According to DFT (r2SCAN), vanadium substituting for Pt (site 1 of 3) in Pt$_{3}$Al (P4/mbm) (substitution level 1/24) (remark: doubtful: the cell's symmetry or starting geometry may have kept it from a lower structure) has an a of 5.512 Å, a cell length c of 7.741 Å, an average distance from the dopant site to its 12 nearest neighbors of 2.731 Å and a change in cell volume per atom of -0.306 %.

At the r2SCAN+SOC level, La$_{3}$SnO$_{3}$ (C2/m) (remark: doubtful: the average over energy may be far from the value at the Fermi level itself, and can even change the other way) shows a density of states N(E) averaged over approximately E$_{F}$ ± 0.4 eV of 0.208 states/eV per atom.

According to hybrid DFT (HSE06), Hg$_{3}$Zn$_{12}$S$_{3}$As$_{2}$Se$_{10}$ (Cm) (well-separated dopants) (remark: doubtful: it includes the strain energy of another functional's geometry) has a pairwise interaction energy ΔE$_{int}$ (positive = repulsive) of -0.276 eV.

According to DFT (PBEsol), WMoSi$_{4}$C$_{6}$ (P3m1) has a density of states N(E) averaged over approximately E$_{F}$ ± 0.4 eV of 0.321 states/eV per atom.

According to PBEsol+SOC, FeIr$_{3}$ (P4/mmm) has a density of states N(E) averaged over approximately E$_{F}$ ± 0.4 eV of 1.088 states/eV per atom, a maximum site-projected spin moment of 2.253 Bohr magnetons and a magnitude of the largest atomic orbital magnetic moment of 0.103 Bohr magnetons.

At the hybrid DFT (HSE06) level, Sr2BiSbV2O10 (P1) shows a computed E$_{gap}$ of 3.7 eV.

At the DFT (r2SCAN) level, As substituting for P in RbAlPH (P63mc) (1 in 18) shows a substitution energy of 0.1 eV.

According to r2SCAN+SOC, ScGeTe(100) surface (P4/nmm) (slab thickness = 5.7 Å) (remark: doubtful) has a density of states N(E) averaged over approximately E$_{F}$ ± 0.2 eV of 0.550 states/eV per atom.

According to DFT (PBEsol), Ba6RuOsN6O (R3) has a density of states N(E) averaged over approximately E$_{F}$ ± 0.4 eV of 0.529 states/eV per atom, a spin polarisation of the electronic states near the Fermi level of 8.52 %, a maximum site-projected spin moment of 0.502 Bohr magnetons and an enthalpy of mixing ΔH$_{mix}$ from the R$\bar{3}$ end members Ba$_{6}$Os$_{2}$N$_{6}$O and Ba$_{6}$Ru$_{2}$N$_{6}$O of -2.569 meV atom⁻¹.

According to PBEsol+SOC, Si substituting for Sb ($\mathrm{Si_{Sb}}$) in Ti$_{2}$FePtSb$_{2}$ (Fdd2) (substitution level 1/8) (remark: doubtful: the moment doesn't fit the electron count, so bands are partly filled on this k-mesh) has a net magnetic moment of the simulation cell (spin only) of 0.777 Bohr magnetons, a maximum site-projected spin moment of 0.421 Bohr magnetons and a magnitude of the largest atomic orbital magnetic moment of 0.012 Bohr magnetons.

At the HISS level, Li5PbNb2O8 (P2) (far pair) (remark: doubtful: it includes the strain energy of another functional's geometry) shows a pairwise interaction energy ΔE$_{int}$ (positive = repulsive) of -0.163 eV.

According to r2SCAN+D3(BJ), an isolated sheet of TaMoReSe$_{6}$ (Cm) (N = 3 layers) (remark: doubtful) has an IP of 5.0 eV.

According to DFT (PBEsol), a film with its surfaces parallel to the (001) planes of Co$_{2}$PtNi$_{2}$ (~8 Å slab cut parallel to the {110} planes of the tetragonal parent structure) has an a of 3.576 Å, a length of lattice vector b of 7.945 Å, an average distance from each atom to its closest neighbor of 2.418 Å and a distance between the outermost atomic planes of 6.941 Å.

At the hybrid DFT (HSE06) level, a neutral P-on-N antisite defect ($\mathrm{P_{N}}$) (site 1 of 2) in Al$_{5}$N$_{4}$P (I$\bar{4}$m2) (50-site supercell) shows a density of states N(E) averaged over approximately E$_{F}$ ± 0.4 eV of 0.017 states/eV per atom.

According to DFT-LDA, a neutral Sn-on-Bi antisite defect ($\mathrm{Sn_{Bi}}$) in InSnBi (P3m1) (27-site supercell) has a density of states N(E) averaged over approximately E$_{F}$ ± 0.4 eV of 0.538 states/eV per atom.

According to MS1, the (001) surface of AgCu4 (C2/m) (8.2 Å film) (remark: doubtful: it includes the strain energy of another functional's geometry) has a surface energy per unit area of 1.7 J m-2.

According to hybrid DFT (HSE06), Cu$_{2}$InAlS$_{4}$(100) surface (I$\bar{4}$2m) (slab thickness = 5.4 Å) has an IP of 5.7 eV.

According to r2SCAN+SOC, Pt substituting for Ag ($\mathrm{Pt_{Ag}}$) in Y$_{2}$RuAgC (P4/mmm) (substitution level 1/6) (remark: doubtful: it includes the strain energy of another functional's geometry) has a substitution energy of -1.2 eV.

At the DFT (PBEsol) level, As substituting for Co in Heusler Co2MnGa (Fm-3m) (1 in 16) (remark: doubtful) shows a density of states N(E) averaged over approximately E$_{F}$ ± 0.4 eV of 0.632 states/eV per atom.

At the hybrid DFT (HSE06) level, caesium selenide(010) surface (Fdd2) (slab thickness = 19.2 Å) shows a computed min. direct gap of 2.549 eV.

At the hybrid DFT (HSE06) level, Hg substituting for Ga ($\mathrm{Hg_{Ga}}$) (site 3 of 3) in InGa$_{5}$Sb$_{6}$ (P$\bar{4}$m2) (substitution level 1/10) shows a computed largest energy gap near the Fermi level of 0.298 eV and a computed E$_{LUMO}$ − E$_{HOMO}$ of 0.000 eV.

At the PBEsol+D3(BJ) level, CdAl$_{4}$As$_{4}$S (Cm) shows an electron band mass of 0.12 m0.

At the DFT (r2SCAN) level, a neutral Zn vacancy (5-fold site) in Sr2Zn3Ga4Si (P-4m2) (30-atom cell) shows a density of states N(E) averaged over approximately E$_{F}$ ± 0.4 eV of 0.336 states/eV per atom.

At the DFT (PBEsol) level, Ba$_{2}$SnBi$_{2}$(100) surface (P4/mbm) (slab thickness = 12.6 Å) shows a work function Φ of 2.9 eV.

At the vdW-DF-cx level, a neutral O vacancy ($\mathrm{V_{O}}$) (next to 1 Ta and 1 Ti) in Sr$_{3}$Ta$_{2}$TiO$_{9}$ (P$\bar{3}$m1) (30-site supercell) shows a density of states N(E) averaged over approximately E$_{F}$ ± 0.4 eV of 0.300 states/eV per atom.

According to DFT (PBEsol), Pt$_{2}$Ni$_{3}$Al$_{5}$ (P4/mmm) has a density of states N(E) averaged over approximately E$_{F}$ ± 0.2 eV of 0.391 states/eV per atom.

According to r2SCAN+rVV10+SOC, HfCoSi(001) surface (Pnma) (slab thickness = 14.0 Å) has a density of states N(E) averaged over approximately E$_{F}$ ± 0.2 eV of 0.777 states/eV per atom.

At the EAM (force field) level, FeNi4Al3 (Cmmm) (remark: not the ground state) shows an elastic-constant Debye temperature T$_{D}$ of 384.0 K.

At the DFT (r2SCAN) level, NbRhNi(010) surface (Amm2) (slab thickness = 5.4 Å) (remark: doubtful: the cell's symmetry or starting geometry may have kept it from a lower structure) shows a work function Φ of 4.4 eV.

At the DFT (PBEsol) level, Mg$_{8}$Au$_{3}$Sn$_{2}$(010) surface (Cmmm) (slab thickness = 13.7 Å) shows a surface energy per unit area of 0.8 J m-2.

At the DFT (PBEsol) level, Pb$_{6}$Se$_{5}$Te (P$\bar{3}$m1) shows a lowest zone-center optical phonon frequency (negative if imaginary) of 27.33 cm⁻¹.

At the DFT-LDA level, Ta substituting for Zn ($\mathrm{Ta_{Zn}}$) in wurtzite-derived zinc silicon nitride (substitution level 1/8) (remark: doubtful: it includes the strain energy of another functional's geometry) shows a substitution energy of 4.0 eV.